Simulation summary

With rev-vdW-DF2, we obtain for a bilayer of SnSSe (S-Sn-Se from the bottom) on ZrSe2 in AbC AcB stacking (sites lettered from the bottom, anions in capitals, strained to a common lattice) (remark: not checked against measurements; rough, as the gap is nearly or fully closed) a potential step (top vacuum minus bottom vacuum) of 329.0 mV, a rigid-layer shear (C) mode frequency of 17.0 1/cm and a rigid-layer compressional mode frequency of 32.0 1/cm.